## Ba₃PbS₄ (Pm3̄m, No. 221)
r2SCAN+rVV10 results
crystallographic density D_x: 5.00 g/cm3
formation energy with respect to competing phases: 17 meV/atom
cohesive energy: 4.75 eV per atom